{"formula": "OH-terminated α-Al2O3(0001) with 15.3 bridging OH nm⁻²", "case": "band of the symmetric Si-C stretch of CH3 bonded to Si (one mode per cell) at the reacting site before the step O-SiMe3* + Al2Me6 → O-Al2Me5* + SiMe4 (earlier: SiMe3(NMe2) binds at O-H and loses NMe2 as HNMe2), in-plane cell area of 1.4 nm²", "xc": "GGA-PBEsol", "remark": "not checked against measurements", "infrared intensity per cell for polarization perpendicular to the surface [km/mol]": 5.3}
{"formula": "Si₂Ge≡Ge• centre near the SiO2/relaxed Si0.75Ge0.25(001) interface", "case": "1.4 Å into the Si0.75Ge0.25 from interface 1, total charge 0, reaction: Ge• + H2O → Ge-OH + H", "xc": "RPBE + transition-state theory with a kT/h prefactor", "remark": "one path at one site in one model; the released atom ends up bonded, not free; more than one step, with one saddle converged; not checked against measurements", "log10(kf/s⁻¹) with zero-point energy correction at 125 °C": -2.1, "log10(kf/s⁻¹) with zero-point energy correction at 400 °C": 4.3}
{"formula": "O vacancy near the amorphous SiO2/β-Ga2O3(-201) interface", "case": "3.7 Å into the β-Ga2O3 layer from interface 1, site with 3 gallium neighbours", "xc": "HSE06 hybrid DFT", "remark": "one site in one model; shallow levels aren't counted; a nearby site is lower; a lower state of another sort isn't counted", "thermodynamically stable charge state with Fermi level at the valence band edge of β-Ga2O3 [e]": 2, "stable charge state q for EF at conduction-band minimum of β-Ga2O3 [e]": 0.00}
{"formula": "anatase TiO2", "sg": "I41/amd", "case": "Cr on Ti's site, net spin 2 μB at charge 0 and 3 μB at charge -1", "xc": "HSE06 hybrid DFT", "remark": "the carrier changes its orbital on the way; the host also self-traps holes; from an extrapolated curve; such barriers missed their lab check, and real ones can be far lower", "classical hole-capture energy barrier from the crossing of the configuration-coordinate curves, initial charge -1 [eV]": 0.14}
{"formula": "metallic rhodium (Rh)", "sg": "Fm-3m, no. 225", "case": "(111) cleavage with Fe replacing Rh atoms at the fracture plane, Fe at the cleaved surface after relaxation, Fe areal density 4.0 nm⁻², i.e. 1 per 4 in-plane primitive cells, uncharged cell, interlayer spacing 2.19 Å at the cut", "xc": "r2SCAN meta-GGA", "remark": "r2SCAN probably overstates the clean faces' magnetism", "vacuum work function (of the face with Fe) [eV]": 4.98}
{"formula": "SiH3CH3 at Si-terminated MoSi2(112) (tetragonal polymorph) precovered by 9.7 CO per nm²", "case": "in-plane cell area 1.24 nm²", "xc": "rev-vdW-DF2", "remark": "this method missed its lab check on clean surfaces; the surface itself rearranges; the layer rearranges into a lower form than its reference; an adsorbed state may be short-lived; the layer has a lower arrangement that the search missed; may include a further rebuilding of the surface", "surface binding energy of the adsorbate, Eb (negative if bound) [eV]": -0.49, "adsorption energy penalty vs. the clean surface (positive = weaker binding) [eV]": -0.18}
{"formula": "HfZrO4", "sg": "Pc", "case": "Si on Hf's site next to W on Hf's site, polar orthorhombic phase, Hf and Zr in alternate (001) planes, charge 0, spin 1, about C1 symmetry, nucleus: Si with 4 O at 1.65 to 1.70 Å, part of the defect, 4.15 Å from the atom with the most spin", "xc": "PBEsol on HSE06 geometries", "net spin within the atom's Voronoi cell [electrons]": 0.003}
{"formula": "formation of CO2* and adsorbed atomic carbon from CC(O)O* on ruthenium (10-15) precovered with O at an areal density of 14.8 at./nm²", "case": "in-plane cell area 1.35 nm²", "xc": "harmonic transition-state theory on r2SCAN+rVV10//rev-vdW-DF2", "remark": "the same calculation in rev-vdW-DF2 missed its lab check on clean surfaces' barriers; the surface itself rearranges; the layer rearranges into a higher form than its reference, and a lower one may exist; the search may have missed a lower arrangement of the layer", "log10 of the reverse rate constant in s⁻¹ at 300 °C, per site at unit coverages": -7.5}